First-principles data

Formula	Space group	Case	Functional	Remark	Result
the gas-phase protolysis SiCl(CH3)2(N(CH3)2) + HCl → SiCl2(CH3)(N(CH3)2) + CH4	-	-	CCSD(T)//ωB97X-D3(BJ)	-	molar reaction enthalpy Δ_rH at T = 298 K -95.7 kJ/mol
*CH3CH2I → *C2H5 + *I on CH2CHCHCH2*-precovered Mo(110), 1.8 CH2CHCHCH2* nm⁻²	-	1.12 nm² cell	optB88-vdW//rev-vdW-DF2	the same calculation in rev-vdW-DF2 missed its lab check on clean surfaces' barriers; the layer has a lower arrangement that the search missed; the saddle is mainly another motion than the bond's breaking; further bonds break past the saddle	reaction barrier measured from the adsorbed reactant 0.13 eV; reverse barrier height, E_b,rev, from products at infinite separation on the surface 2.12 eV; difference in gas-referenced transition-state energy between the covered and clean surfaces (covered − clean) 0.02 eV
bare Ge(100) in the p(2×2) buckled-dimer reconstruction	-	C atom (in C2H6N; bonded to 3 H and N; one of 2 alike) of the adsorbed product of the step Hf(NMe2)3* → Hf(NMe2)2* + NMe2* (earlier: Hf(NMe2)4 dissociates at its bond to NMe2), coverage 0.78 per nm²	HSE06 ΔSCF on r2SCAN+rVV10 geometries	its lab check passed, but had no case like this; the product may have lower forms	binding energy E_b of the carbon 1s level with respect to the vacuum level of the surface without adsorbates (calibrated to one measured line) 290.11 eV
porous OSG (SiCOH) with CH3/Si = 2/3 (Si27C18O45H54 cell)	-	reaction Si-CH3 + H2S → Si-SH + CH4 of one molecule with one Si-CH3 bond, at one 1.84 Å bond picked for a low product, with the attacked Si bonded to 3 O and 1 C, and the leaving C to 3 H and 1 Si at angles of 109°, 111° and 113° to the bond, in the product	r2SCAN+rVV10	the glass is a bond-switching model	distance between the attacked Si and the S of the molecule 2.12 angstrom
P_Si in the vicinity of the Si4O5N2/Si(001) interface	-	1.6 Å into the amorphous Si4O5N2 from interface 2, at a site bonded to 1 N + 3 O	HSE06	one site in one model; one charge is only metastable; includes a wider rearrangement of the stack; this method missed its lab check	E_t − E_v (+1/0), Si 1.48 eV; thermodynamic transition level (+1/0), energy below the conduction band minimum of Si -0.36 eV; defect level (+1/0) above E_V of a-Si4O5N2 3.75 eV; thermodynamic transition level (+1/0), energy below the conduction band minimum of amorphous Si4O5N2 2.26 eV; E_t − E_v (+1/-1), Si 1.43 eV; thermodynamic transition level (+1/-1), energy below the conduction band minimum of Si -0.31 eV
4H-SiC	P63mc, No. 186	C–P defect pair (C_i–P_C), on the quasi-cubic site of C, net spin 1 μB at charge +2 and 0 μB at charge +1, in a metastable form at charge +1	DD-r2SCAN	the pair isn't bound at some charges; other motions may carry the capture; such barriers missed their lab check, and real ones can be far lower	ΔE_b for e⁻ capture (Marcus), initial charge state +2 1.15 eV
short-circuited Mo(110)/Hf0.5Zr0.5O2(001)/Mo(110) capacitor with a polar Pca2_1 film	-	8 cation planes thick, ordered alloy, bcc Mo strained to fit the film, abrupt single-domain model, polarization counted from cubic fluorite, with Ta in place of the metal of the electrode's first plane at its top interface, polarized toward the top interface	LDA on r2SCAN+rVV10 geometries	the same calculation in HSE06 missed its lab check	electron barrier height for polarization directed away from the interface 1.26 eV; electron barrier height for polarization directed toward the interface 0.96 eV; hole barrier Φ_h at the interface with negative bound polarization charge 2.73 eV; hole barrier Φ_h at the interface with positive bound polarization charge 3.03 eV
gaseous MoF5(OH)	-	name: pentafluoro(hydroxo)molybdenum	binary-encounter-Bethe (BEB) theory on G0W0 levels//ωB97X-D3(BJ)	not checked against measurements	ionization rate constant K_iz for Maxwellian electrons at T_e = 2 eV 3.2e-17 m³/s; ionization rate constant K_iz for Maxwellian electrons at T_e = 3 eV 5.5e-16 m³/s; ionization rate constant K_iz for Maxwellian electrons at T_e = 5 eV 6.3e-15 m³/s; ionization rate constant K_iz for Maxwellian electrons at T_e = 10 eV 5e-14 m³/s
α-Al2O3	R-3c	Pt on Al's site, net spin 1 μB at charge 0 and 2 μB at charge -1	HSE06	such barriers missed their lab check, and real ones can be far lower	classical barrier to electron trapping by the defect in charge state 0, from configuration-coordinate curves 0.38 eV; ΔE_b for e⁻ capture (Marcus), initial charge state 0 0.42 eV; Marcus activation energy for hole capture by the defect in charge state -1 1.42 eV
Si2N2O (amorphous)	-	reaction Si-N + HCl → Si-Cl + H-N of one molecule with one Si-N bond, at one 1.87 Å bond picked for a low product, with the attacked Si bonded to 1 O and 3 N, and the leaving N to 3 Si at angles of 89° and 153° to the bond, with the molecule beside it, before it reacts	r2SCAN+rVV10	a learned potential made the glass	QTAIM charge of the attacked Si center 3.10 e; net Bader charge on the departing N -2.27 e; q_Bader(Cl of the molecule) -0.35 e; Bader charge of the transferred hydrogen 0.31 e
baddeleyite (ZrO2)	-	Si–Si defect pair (SiZr–SiZr), charge +1, spin 1/2, about C1 symmetry, nucleus: Zr with 7 O at 2.05 to 2.26 Å, 2.21 Å from the atom with the most spin	HSE06	the isotropic part lacks core polarization	Zr-91 spin-dipolar hyperfine constant A_dip (A∥ = A_iso + 2A_dip) 0.71 MHz
amorphous In-Ga-Zn-O (In:Ga:Zn = 2:3:1)	-	In atom (with a share of the trapped electrons; neighbours O at 2.13, 2.23, 2.24, 2.31 and 2.60 Å; nearest metal Ga at 2.76 Å; 2.87 Å from the defect) at an O vacancy holding one H (charge -1; as H on metal; the missing O was bonded to 2 In, 1 Ga and 1 Zn; nearest metals In at 2.1 Å, Zn at 2.1 Å, Ga at 2.3 Å, In at 2.9 Å and Ga at 3.4 Å)	r2SCAN	such values missed their lab check, which had only other elements; a learned potential made the glass; it may ionize in a larger cell; metals trap two of the electrons, and in HSE06 such forms are almost never as stable as charge +1	QCC C_Q for In-115 -165 MHz; electric field gradient asymmetry parameter 0.35
GaN(10-10) (one NH2 per top Ga, one H per top N) after HF adsorption of 4.1 nm⁻²	-	0.99 nm² cell	r2SCAN+rVV10	from a provisional projection	initial mean ICOHP of intact Ga–N backbonds, surface Ga later bonded to 2 added F -5.46 eV; final-state average ICOHP of the unbroken back bonds to N of surface Ga atoms having 2 added F neighbors -5.14 eV
amorphous Ga-Zn oxide (Ga:Zn = 2:1)	-	Zn atom (bonded to 3 O; to 4 O without the defect; 2.38 Å from the defect) at an O vacancy (charge 0; the missing O was bonded to 2 Ga and 1 Zn; nearest metals Ga at 1.5 Å, Ga at 1.6 Å, Zn at 2.4 Å, Zn at 3.1 Å and Ga at 3.2 Å)	r2SCAN	not checked against measurements; a learned potential made the glass; with the core hole its sign may differ	Zn 1s XPS binding energy shift (initial-state approximation) referenced to the mean of all Zn sites in the defect-free film 0.46 eV; initial-state contribution to the Zn 1s binding energy shift, referenced to the same atom with no defect present 0.85 eV
unsupported (10-10) nanosheet of 6 cation layers taken from the wurtzite polymorph of GaN (P6_3mc)	-	2×1 cell, bare, doped with 1 In for Ga per 33 Å² cell, dopants in the outermost cation layer	r2SCAN on r2SCAN+rVV10 geometries	not checked against measurements	solution energy (taking up wurtzite InN and giving off wurtzite GaN) 0.135 eV per In; change in E_vac(dopant side) − E_vac(far side) due to doping -0.52 eV
Si3H8 on the Ni/Si-terminated (111) surface of NiSi at an initial Cl coverage of 6.9 atoms nm⁻²	-	1.16 nm² cell	rev-vdW-DF2	this method missed its lab check on clean surfaces; an adsorbed state may be short-lived; it binds differently on the clean surface	ΔE_ads relative to the clean surface (positive = weaker adsorption) 0.04 eV